At the G0W0 with the Bethe-Salpeter equation (from r²SCAN) level, MgSr2BaSi2O8 (space group P-3m1, no. 164) shows an energy of the lowest direct exciton by G0W0 and the Bethe-Salpeter equation of 7.43 eV and a calculated binding energy of the exciton that the optical gap counts of 0.61 eV.
At the r²SCAN+D4 level, zinc-blende GaBi (space group F-43m) shows a formation energy of 0.00 eV per atom.
At the r²SCAN+rVV10 level, TiP2S6 (space group Fdd2, no. 43) shows a net magnetic moment of 0.00 μB per atom.
At the AFQMC on cohesion (against r²SCAN) level, KZnP (space group P63/mmc) shows a correction by AFQMC to the cohesive energy of -0.05 eV per atom.